At the PBE0-D3(BJ)/SMD//B3LYP-D4 level, the aqueous cleavage of the Si-O bond of Si(OH)3-OH by NH3 (3 further explicit waters, etchant at 1 mol/L, an alternative to the lowest path found, associative path) (remark: this method missed its lab check) shows a largest free energy barrier at 25 °C measured from the reactants or any preceding minimum of 106.7 kJ mol⁻¹. At the ωB97M-V/C-PCM//B3LYP-D4 level, the aqueous cleavage of the Si-O bond of Si(OSiH3)(OH)2-OSiH3 (a cluster model of SiO2) by NH2O⁻ (3 further explicit waters, etchant at 1 mol/L, associative path) (remark: this method missed its lab check) shows a largest free energy barrier at 25 °C measured from the reactants or any preceding minimum of 59.4 kJ mol⁻¹ and a common logarithm of the transition-state theory (TST) rate per bond per second in 1 molar etchant at 25 °C of 2.4. At the r2SCAN-D4/SMD//B3LYP-D4 level, the aqueous cleavage of the Si-O bond of Si(OH)2F-OSiH3 (a cluster model of SiO2) by water (helped by H2PO4⁻) (3 further explicit waters, etchant at 1 mol/L, associative path) (remark: this method missed its lab check) shows a largest free energy barrier at 25 °C measured from the reactants or any preceding minimum of 53.8 kJ mol⁻¹ and a common logarithm of the transition-state theory (TST) rate per bond per second in 1 molar etchant at 25 °C of 3.4. According to DLPNO-CCSD(T)/CBS//B3LYP-D4 plus ωB97M-V/SMD solvation, aqueous-phase Si–Cl bond breaking induced by the OH⁻ ion in SiH₂(SiH₃)–Cl (model cluster for halogen-etched silicon) (direct mechanism with no adduct intermediate, 3 additional explicit waters, etchant concentration 1 mol/L) (remark: this method missed its lab check; rough, as its top isn't a saddle) has a largest free energy barrier at 25 °C measured from the reactants or any preceding minimum of 31.4 kJ mol⁻¹ and a common logarithm of the transition-state theory (TST) rate per bond per second in 1 molar etchant at 25 °C of 7.3. According to LC-ωPBE-D3(BJ)/SMD//B3LYP-D4, the aqueous cleavage of the As-O bond of As(OH)2-OAs(OH)2 (a cluster model of the native oxide of a III-V compound of As) by HF (3 additional explicit H₂O, etchant at 1 mol L⁻¹, alternative pathway (associative) rather than the lowest found) (remark: this method missed its lab check) has a largest free energy barrier at 25 °C measured from the reactants or any preceding minimum of 77.9 kJ mol⁻¹. At the PBE0-D3(BJ)/SMD//B3LYP-D4 level, H₃PO₄-induced scission of the Si–O linkage of Si(OH)₃-OH in the aqueous phase (3 additional explicit H₂O, etchant at 1 mol L⁻¹, alternative pathway (associative) rather than the lowest found) (remark: this method missed its lab check) shows a largest free energy barrier at 25 °C measured from the reactants or any preceding minimum of 57.7 kJ mol⁻¹. At the LC-ωPBE-D3(BJ)/SMD//B3LYP-D4 level, the wet-etch step in which aqueous NH₂O⁻ breaks the Si-O bond of the SiO₂ cluster model Si(OSiH₃)₂F-OSiH₃ (3 additional explicit H₂O, etchant at 1 mol L⁻¹, alternative pathway (associative) rather than the lowest found) (remark: this method missed its lab check) shows a largest free energy barrier at 25 °C measured from the reactants or any preceding minimum of 56.9 kJ mol⁻¹. At the PBE0-D3(BJ)/SMD//B3LYP-D4 level, the aqueous cleavage of the B-N bond of B(OH)2-NHBH2 (a cluster model of boron nitride) by HF with H3O⁺ (3 more waters included explicitly, 1 mol dm⁻³ etchant with its components already associated, proceeds associatively) (remark: this method missed its lab check) shows a largest free energy barrier at 25 °C measured from the reactants or any preceding minimum of 62.6 kJ mol⁻¹ and a log10 of the Eyring rate constant per bond (s⁻¹) at 25 °C and 1 M preassociated etchant of 1.8. At the ωB97M-V/C-PCM//B3LYP-D4 level, the aqueous cleavage of the Ge-Ge bond of GeH3-GeH3 (a cluster model of germanium) by water (extra explicit H2O: 3, medium: pure water, mechanism: direct with no adduct) (remark: this method missed its lab check; rough, as its top isn't a saddle; ωB97M-V's barriers for Ge and SiGe are far above those from measured etch rates) shows a largest free energy barrier at 25 °C measured from the reactants or any preceding minimum of 184.1 kJ mol⁻¹ and a decadic logarithm of the Eyring–Polanyi rate per bond in s⁻¹ at 25 °C in neat water of -19.5. According to r2SCAN-D4/SMD//B3LYP-D4, the wet-etch step in which aqueous H₂PO₄⁻ breaks the Ga-N bond of the GaN cluster model Ga(OH)₂(H₂O)-NHGa(OH)₂(H₂O) (3 additional explicit waters, etchant concentration 1 mol/L, via initial coordination of the entering group to the metal) (remark: this method missed its lab check; the metal has fewer neighbors than in many solids, so may react far more easily than its film; the metal may hold too few waters; ωB97M-V's barriers on metals are below measured ones; forms with a further bridge, which can be much lower, were left out) has a largest free energy barrier at 25 °C measured from the reactants or any preceding minimum of 54.8 kJ mol⁻¹ and a common logarithm of the transition-state theory (TST) rate per bond per second in 1 molar etchant at 25 °C of 3.2. At the ωB97M-V/C-PCM//B3LYP-D4 level, the aqueous cleavage of the Si-O bond of Si(OH)3-OCH3 (a cluster model of deposited SiO2) by acid hydrolysis with H3O⁺ (3 extra explicit H2O, [etchant] = 1 M, associative pathway) (remark: this method missed its lab check; probably too high, as the hydronium must stay beside the bond) shows a largest free energy barrier at 25 °C measured from the reactants or any preceding minimum of 66.4 kJ mol⁻¹ and a common logarithm of the transition-state theory (TST) rate per bond per second in 1 molar etchant at 25 °C of 1.2. At the LC-ωPBE-D3(BJ)/SMD//B3LYP-D4 level, HF-induced Si–N bond rupture in SiH₂(NH₂)–NHSiH₃ (a model compound for polysilazane or hydrogen-rich nitride) in aqueous media (3 extra explicit H2O, [etchant] = 1 M, associative pathway) (remark: this method missed its lab check; probably overstates the barrier, as another protonated group would leave first; ωB97M-V's Si-N barriers are far below those from measured etch rates) shows a largest free energy barrier at 25 °C measured from the reactants or any preceding minimum of 58.4 kJ mol⁻¹ and a common logarithm of the transition-state theory (TST) rate per bond per second in 1 molar etchant at 25 °C of 2.6. According to ωB97M-V/SMD//B3LYP-D4, the aqueous cleavage of the In-As bond of In(OH)2(H2O)-AsH2 (a cluster model of InAs) by OH⁻ (3 further explicit waters, etchant at 1 mol/L, an alternative to the lowest path found, hydrolysis) (remark: this method missed its lab check; the metal has fewer neighbors than in many solids, so may react far more easily than its film; the metal may hold too few waters; ωB97M-V's barriers on metals are below measured ones) has a largest free energy barrier at 25 °C measured from the reactants or any preceding minimum of 113.7 kJ mol⁻¹. At the LC-ωPBE-D3(BJ)/SMD//B3LYP-D4 level, the breaking of the Nb-O bond in a cluster model of Nb₂O₅, NbO(OH)₂-ONbO(OH)₂, on reaction with F⁻ in the aqueous phase (microsolvated by 3 additional H2O, etchant at 1 M, associative route (new group binds the metal first), not the lowest identified) (remark: this method missed its lab check; the metal has fewer neighbors than in many solids, so may react far more easily than its film; the metal may hold too few waters; ωB97M-V's barriers on metals are below measured ones; forms with a further bridge, which can be much lower, were left out) shows a largest free energy barrier at 25 °C measured from the reactants or any preceding minimum of 55.4 kJ mol⁻¹. At the PBE0-D3(BJ)/SMD//B3LYP-D4 level, the breaking of the Ga-As bond in a cluster model of GaAs, Ga(OH)₂(H₂O)-AsH₂, on reaction with H₃PO₄ in the aqueous phase (no further explicit waters, etchant at 1 mol/L, a path on which the metal first binds the new group) (remark: this method missed its lab check; the metal has fewer neighbors than in many solids, so may react far more easily than its film; the metal may hold too few waters; ωB97M-V's barriers on metals are below measured ones) shows a largest free energy barrier at 25 °C measured from the reactants or any preceding minimum of 63.1 kJ mol⁻¹ and a common logarithm of the transition-state theory (TST) rate per bond per second in 1 molar etchant at 25 °C of 1.7. At the PBE0-D3(BJ)/SMD//B3LYP-D4 level, aqueous germanium–germanium bond oxidation in the GeH₂(OH)–GeH₃ cluster model of Ge with HO₂⁻ as the oxidant (3 additional explicit water molecules, 1 M etchant, stepwise oxidation, alternative to the lowest pathway found) (remark: this method missed its lab check; rough, as a constrained structure stands in for a saddle; ωB97M-V's barriers for Ge and SiGe are far above those from measured etch rates) shows a largest free energy barrier at 25 °C measured from the reactants or any preceding minimum of 79.1 kJ mol⁻¹.